{"formula": "CH₃ adsorbate on a distorted, bare cubic TaN(100) slab", "case": "molecular adsorbate, areal density 0.65 nm⁻²", "xc": "RPBE", "remark": "the thin slab distorts; the surface is metastable, as it has a lower form", "shortest adsorbate–surface C–Ta distance [Å]": 2.24}
{"formula": "the aqueous conversion of [Fe(OH)(H2O)5]⁺ (octahedral, quintet) to [Fe(OH)(H2O)4]⁺ (trigonal bipyramidal, quintet)", "case": "balanced by liquid water", "xc": "LC-ωPBE-D3(BJ)/SMD//B3LYP-D4 with no outer waters", "remark": "not checked against measurements", "standard ΔG at 25 °C [kJ/mol]": -2.3}
{"formula": "non-crystalline In–Ga–Zn oxide with [In]:[Ga]:[Zn] = 1:1:4", "case": "O atom (bonded to 1 In, 1 Ga and 1 Zn; 3.72 Å from the defect) at interstitial H (charge -1; as H on metal; nearest metals Ga at 1.6 Å, In at 2.2 Å, Zn at 2.5 Å, In at 3.4 Å and Ga at 3.5 Å)", "xc": "HSE06 on r2SCAN geometries", "remark": "such values missed their lab check; a learned potential made the glass; usually not the lowest form at this charge; includes a lasting rearrangement of the glass", "C_Q(¹⁷O) [MHz]": 4.40}
{"formula": "Pt_Si in C54-TiSi₂(131) (Si/Ti termination, site depth 4.6 Å)", "case": "shortest axis a, longest axis c", "xc": "RPBE on rescaled rev-vdW-DF2 geometries", "remark": "the same calculation in rev-vdW-DF2 missed its lab check on pure metals", "substitutional formation energy E_form (Pt supplied by solid platinum, Si removed to solid silicon) [eV]": 0.68}
{"formula": "SiHF₂* dissociation to SiF₂* + H* at the (111) surface of rhodium", "xc": "optB88-vdW//rev-vdW-DF2", "remark": "not checked against measurements", "surface reaction energy ΔE, each adsorbate in its own cell [eV]": -0.90}
{"formula": "dried amorphous SiO2, with strained, exposed Si and 1.4 free OH per nm²", "case": "reaction SnCl4 → SnCl3* + Cl* (opening one of the surface's Si-O bonds), 1.45 nm² cell, gas at 10 Pa", "xc": "transition-state theory on HSE06-D3(BJ)//r2SCAN+rVV10", "remark": "r2SCAN+rVV10 missed its lab check on sticking probabilities; an unconfirmed saddle; one patch of a glass that a learned potential made; the slab has a lower form; with estimated vibrations", "base-10 logarithm of the per-site net rate in s⁻¹ at 150 °C, assuming no competing reactions": 2.5, "base-10 logarithm of the per-site net rate in s⁻¹ at 250 °C, assuming no competing reactions": 2.0, "base-10 logarithm of the per-site net rate in s⁻¹ at 350 °C, assuming no competing reactions": 1.8, "base-10 logarithm of the per-site net rate in s⁻¹ at 450 °C, assuming no competing reactions": 1.6}
{"formula": "the gas-phase reaction AlMe2(OiPr) → AlMe2(OH) + propene", "xc": "CCSD(T)//PBE0-D3(BJ)", "remark": "not checked against measurements", "enthalpy of reaction at 298 K [kJ/mol]": 53.7}
{"formula": "an isolated pair of neutral Pd and Cd atoms", "case": "lowest electronic state found, head-on collision, by centre-of-mass energy", "xc": "scalar-relativistic PBE0", "remark": "not checked against measurements", "closest-approach distance at 1 eV [Å]": 2.046, "closest-approach distance at 3 eV [Å]": 1.920, "closest-approach distance at 10 eV [Å]": 1.717, "closest-approach distance at 30 eV [Å]": 1.488, "closest-approach distance at 100 eV [Å]": 1.208, "closest-approach distance at 300 eV [Å]": 0.950}